First-principles data

The (110) face of ordered Mg0.75Zn0.25Au [P4/mmm] (9.2 Å film) was studied in HSE06 (remark: doubtful: it includes the strain energy of another functional's geometry), where its surface energy equals 0.86 J/m2.

Within r2SCAN, the (001) face of AgFeO2 [C2/c] (5.0 Å film) (remark: doubtful: it includes the strain energy of another functional's geometry) is found to have a surface energy of 0.18 J/m2.

The (10-11) face of CoNi [P-3m1] (8.2 Å film) was studied in PBEsol, where its surface energy equals 3.08 J/m2.

The (100) face of Zr2RhAu6 [C2/m] (12.0 Å film) was studied in PET-OMat-S (machine-learned potential), where its surface energy equals 1.08 J/m2.

The (110) face of Ti2Pd3 [Cmcm] (4.4 Å film) was studied in HSE06 (remark: doubtful: it includes the strain energy of another functional's geometry), where its surface energy equals 1.84 J/m2.

The (10-10) face of ordered Ba0.5Sr0.5 [P-3m1] (7.4 Å film) was studied in r2SCAN+SOC, where its surface energy equals 0.35 J/m2.

Within PBEsol, the (001) face of YbVO3 [Pnma] (7.8 Å film) is found to have a surface energy of 1.34 J/m2.

The (100) face of ordered Si1.5Ge0.5C [Pmn2_1] (7.8 Å film) was studied in PBEsol, where its surface energy equals 1.80 J/m2.

Within PET-OMat-S (machine-learned potential), the (110) face of MnFe2PtNi2 [P4mm] (5.6 Å film) (remark: not the ground state) is found to have a surface energy of 2.08 J/m2.

Within r2SCAN, the (010) face of Sc5Bi [Cmmm] (20.9 Å film) is found to have a surface energy of 1.50 J/m2.

The (110) face of Y4RuCu3 [P4/mmm] (9.6 Å film) was studied in PET-OMat-S (machine-learned potential), where its surface energy equals 1.02 J/m2.

Within PBEsol, the (001) face of CdZnGe2O6 [C2/c] (5.3 Å film) is found to have a surface energy of 1.30 J/m2.

Within HSE06, the (100) face of YRhBi2 [P4/nmm] (6.8 Å film) (remark: doubtful: it includes the strain energy of another functional's geometry) is found to have a surface energy of 0.73 J/m2.

The (100) face of MgLa2Y [I-4m2] (4.9 Å film) was studied in HISS (remark: doubtful: it includes the strain energy of another functional's geometry), where its surface energy equals 0.68 J/m2.

The (001) surface of SrSeO4 [P21/c] (10.4 Å film) was studied in PBEsol, where its surface energy equals 0.36 J/m2.

Within PET-OMat-S (machine-learned potential), the (11-20) face of SrCa2N2 [P-3m1] (11.8 Å film) is found to have a surface energy of 0.86 J/m2.

The (110) face of ZrMoN [P4/nmm] (9.0 Å film) was studied in PBEsol, where its surface energy equals 2.17 J/m2.

Within r2SCAN, the (110) face of PuRu [Pm-3m] (9.4 Å film) (remark: doubtful: it includes the strain energy of another functional's geometry) is found to have a surface energy of 1.22 J/m2.

As measured, Al2O3 (phase not stated) has a mean surface energy of 0.905 J/m² (polycrystal). The (100) surface of θ-Al2O3 [C2/m] (5.7 Å film) was studied in r2SCAN, where its surface energy equals 0.76 J/m2.

The (110) face of WAs [I4_1md] (5.9 Å film) was studied in PBEsol, where its surface energy equals 1.50 J/m2.

The (100) face of BaSrMgAs2 [Cmc2_1] (4.5 Å film) was studied in HSE06, where its surface energy equals 0.66 J/m2.

Within HSE03, the (001) face of ZrNb2Mo2 [Cmcm] (7.0 Å film) (remark: doubtful: it includes the strain energy of another functional's geometry) is found to have a surface energy of 2.38 J/m2.

Within r2SCAN+SOC, the (11-20) face of Pt4Cu3Al3 [P3m1] (8.3 Å film) (remark: doubtful: it includes the strain energy of another functional's geometry) is found to have a surface energy of 1.48 J/m2.

Within PBEsol, the (11-20) face of SrLaPd2As2 [P-3m1] (8.6 Å film) is found to have a surface energy of 1.22 J/m2.

The (11-20) face of SrRhAs [P6_3/mmc] (6.2 Å film) was studied in r2SCAN, where its surface energy equals 1.02 J/m2.

Within LDA, the (001) face of ReAl12 [Im-3] (3.7 Å film) (remark: doubtful: it includes the strain energy of another functional's geometry) is found to have a surface energy of 1.52 J/m2.

Within MS-PBEl, the (110) face of CsCl-type NpAs (9.7 Å film) (remark: doubtful: it includes the strain energy of another functional's geometry) is found to have a surface energy of 0.92 J/m2.

The (0001) face of Mg3V2O8 [R-3m] (9.1 Å film) was studied in LDA (remark: doubtful: it includes the strain energy of another functional's geometry), where its surface energy equals 1.64 J/m2.

Within PBEsol+SOC, the (11-20) face of AlB2-type UB2 (10.7 Å film) (remark: doubtful: it includes the strain energy of another functional's geometry) is found to have a surface energy of 3.37 J/m2.

Within PBEsol, the (010) surface of Sr2SiO4 [Fddd] (10.2 Å film) is found to have a surface energy of 1.11 J/m2.

Within PET-OMat-S (machine-learned potential), the (11-20) face of Co3Zn [P-6m2] (7.5 Å film) is found to have a surface energy of 1.98 J/m2.

Within PET-OMAD-S (machine-learned potential), the (110) face of La4Ag3Cu [P4/mmm] (7.8 Å film) is found to have a surface energy of 0.73 J/m2.